Q: What does PBEsol give for the Ca-Pd compound Ca₃Pd₂ (space group Immm) (on the lattice of Ca3Ag2)?
A: The density of states within about 0.2 eV of the Fermi level is 0.543 states/eV per atom, the Drude plasma energy (mean over directions) is 3.821 eV and the resistivity times mean free path, ρλ (mean over directions) is 18.81 10⁻¹⁶ Ω m².

Q: What does r2SCAN+rVV10 give for the Ir-Ag-Cu compound IrAgCu₃ (space group Cm) (+1.2% biaxial strain in the (001) plane)?
A: The density of states within about 0.2 eV of the Fermi level is 0.524 states/eV per atom.

Task: estimate the HSE06 result for the W-Ag compound W₅Ag (space group Cmmm) (+1% biaxial strain in the (001) plane).
Answer: density of states within about 0.2 eV of the Fermi level 0.587 states/eV per atom, energy relative to the unstrained cell 4.792 meV/atom and mean in-plane stress, positive in tension 4.580 GPa

Task: estimate the r2SCAN+SOC result for the niobium aluminum tin carbide Nb₄AlSnC₂ (space group P-6m2).
Answer: density of states within about 0.2 eV of the Fermi level 0.428 states/eV per atom

Q: What does HSE06 give for the zirconium germanide Zr₃Ge (space group Pm-3m) (on the lattice of Ti3Ge)?
A: The density of states within about 0.2 eV of the Fermi level is 0.698 states/eV per atom and the mean Fermi velocity is 5.373 10⁵ m/s.

Task: estimate the LDA result for the W-Rh-Cu-Al compound W₂Rh₂CuAl₃ (space group P4mm) (on the lattice of W2Ag2CuAl3).
Answer: density of states within about 0.2 eV of the Fermi level 0.516 states/eV per atom

Q: What does r2SCAN+rVV10 give for MnSF (space group P3m1) (remark: not the ground state)?
A: The density of states within about 0.2 eV of the Fermi level is 0.387 states/eV per atom, the mean Fermi velocity is 2.510 10⁵ m/s, the spin polarisation near the Fermi level is 100 % and the largest spin moment on one atom is 3.896 μB.

Task: estimate the optB86b-vdW result for the tungsten vanadium carbide W₂VC₃ (space group Cm).
Answer: density of states within about 0.2 eV of the Fermi level 0.566 states/eV per atom

Q: What does HSE06+D3(BJ) give for the zirconium tin telluride ZrSn₂Te₆ (space group C2/m)?
A: The density of states within about 0.2 eV of the Fermi level is 0.388 states/eV per atom.

Task: estimate the optB88-vdW result for the Ti-Ir-Ga compound Ti₃Ir₂Ga₃ (space group P-62m).
Answer: density of states within about 0.2 eV of the Fermi level 0.413 states/eV per atom

Q: What does WC give for LiSr2NS (space group P4/mmm) (on the lattice of LiCa2NS)?
A: The density of states within about 0.2 eV of the Fermi level is 0.114 states/eV per atom.

Q: What does HSE06 give for TiRu (space group Pnma)?
A: The density of states within about 0.2 eV of the Fermi level is 0.464 states/eV per atom.

Q: What does PBEsol give for YPd (space group Cmcm)?
A: The density of states within about 0.2 eV of the Fermi level is 0.664 states/eV per atom and the mean Fermi velocity is 4.817 10⁵ m/s.

Task: estimate the r2SCAN result for Sr₂N₂Cl (space group C2/c) (-1% biaxial strain in the (001) plane).
Answer: density of states within about 0.2 eV of the Fermi level 0.426 states/eV per atom, energy relative to the unstrained cell 1.179 meV/atom and mean in-plane stress, positive in tension -0.943 GPa

Q: What does r2SCAN give for MgScPt (space group Cmcm)?
A: The density of states within about 0.2 eV of the Fermi level is 0.592 states/eV per atom.

Q: What does AM05 give for Al₄Sb₃As (space group R-3m)?
A: The density of states within about 0.2 eV of the Fermi level is 0.407 states/eV per atom.